First-principles data

ordered Ge0.5SiSn0.5C (010) (Cm), 6.9 Å film by GGA-PBEsol → E_surf 1.3 J m⁻²
ordered Cd0.5Zn0.5Te (11-20) (P3m1), 4.5 Å film by PBE+D4 → E_surf 0.3 J m⁻²
CeS (110) (Fm-3m), 11.9 Å film by GGA-PBEsol → E_surf 1.4 J m⁻²
beta-brass (ZnCu) (Pm-3m), (110) surface plane, 12.5 Å film by GGA-PBEsol (remark: doubtful: it includes the strain energy of another functional's geometry) → E_surf 1.4 J m⁻²
HfSiC2 (11-20) (R3m), 9.9 Å film by GGA-PBEsol (remark: doubtful: it includes the strain energy of another functional's geometry) → E_surf 1.6 J m⁻²
YAuGe (P63mc), (11-20) surface, 4.5 Å film by GGA-PBE → E_surf 1.1 J m⁻²
Pb2W (0001) (P6222), 7.6 Å film by LDA (remark: doubtful: it includes the strain energy of another functional's geometry) → E_surf 1.0 J m⁻²
white tin (Sn), (110) surface plane, 8.4 Å film by LDA → E_surf 0.7 J m⁻²; vs measured: Sn (I41/amd): mean surface energy 0.673 J/m² (at melting point, in vacuum, zero creep)
CdAu2Ca (110) (Fm-3m), 9.7 Å film by PET-MAD-S 1.6 (machine-learned potential) → E_surf 0.7 J m⁻²
D022 Al3V (100) (I4/mmm), 9.4 Å film by r²SCAN (remark: doubtful: it includes the strain energy of another functional's geometry) → E_surf 2.1 J m⁻²
Al2InP2As (11-20) (P3m1), 6.0 Å film by PET-MAD-S 1.6 (machine-learned potential) → E_surf 0.9 J m⁻²
CuAs2 (100) (Pnnm), 11.9 Å film by GGA-PBE → E_surf 0.8 J m⁻²
In (R-3m), (10-11) surface, 5.8 Å film by r2SCAN+D3(BJ) (remark: doubtful: it includes the strain energy of another functional's geometry) → E_surf 0.5 J m⁻²; vs measured: In (I4/mmm): mean surface energy 0.674 J/m² (high temperature, near melting point)
ordered AlAs0.5Sb0.5 (11-20) (R3m), 10.6 Å film by GGA-PBE → E_surf 0.5 J m⁻²
Ge2Sb2Te5 (010) (Cm), 6.0 Å film by SevenNet-l3i5 (machine-learned potential) → E_surf 0.1 J m⁻²
Si3C2Ge (I-4m2), (100) surface, 4.9 Å film by GGA-PBEsol → E_surf 1.6 J m⁻²
ordered Zr0.5Ti0.5O2 (010) (P21212), 5.1 Å film by PET-MAD-S 1.6 (machine-learned potential) → E_surf 1.2 J m⁻²
BiSbSeTe2 (010) (Cm), 8.5 Å film by LDA (remark: doubtful: it includes the strain energy of another functional's geometry) → E_surf 0.5 J m⁻²
VAl (P4/mmm), (110) surface, 15.1 Å film by PET-MAD-S 1.6 (machine-learned potential) → E_surf 1.9 J m⁻²
PdFeSi4 (11-20) (R-3m), 7.5 Å film by LDA (remark: doubtful: it includes the strain energy of another functional's geometry) → E_surf 1.7 J m⁻²
ordered MoSi0.5Ge0.5 (100) (P21), 4.9 Å film by PET-OMat-S (machine-learned potential) → E_surf 1.8 J m⁻²
2H-ScCuO2 (11-20) (P63/mmc), 8.0 Å film by GGA-PBEsol → E_surf 1.1 J m⁻²
α-Ta2C (10-10), 13.4 Å film by r²SCAN → E_surf 3.9 J m⁻²
AlSc2N3 (010) (Immm), 4.5 Å film by MACE-MPA-0 (machine-learned potential) → E_surf 0.9 J m⁻²
RhMo (11-20) (P-6m2), 4.1 Å film by GGA-PBE (remark: doubtful: it includes the strain energy of another functional's geometry) → E_surf 2.6 J m⁻²
AlIn2P2Sb (100) (I4mm), 7.4 Å film by r²SCAN → E_surf 0.4 J m⁻²
GaInS3 (11-20) (R3c), 12.7 Å film by GGA-PBEsol (remark: doubtful: the cells may differ in a second way, such as a distortion that only some of them made, so their differences needn't come from the stated change) → E_surf 0.3 J m⁻²
AlPdLi2 (110) (F-43m), 10.8 Å film by r²SCAN (remark: doubtful: it includes the strain energy of another functional's geometry) → E_surf 1.0 J m⁻²
Ni2RuSi6 (001) (Immm), 5.8 Å film by PET-MAD-S 1.6 (machine-learned potential) → E_surf 1.8 J m⁻²
Ir2Co (001) (C2/c), 4.3 Å film by GGA-PBEsol → E_surf 2.5 J m⁻²
Pd2GeSi (Pmn21), (100) surface, 5.2 Å film by GGA-PBEsol → E_surf 1.4 J m⁻²
γ-CuBr (F-43m), (110) surface, 15.8 Å film by PET-OMAD-S (machine-learned potential) → E_surf 0.0 J m⁻²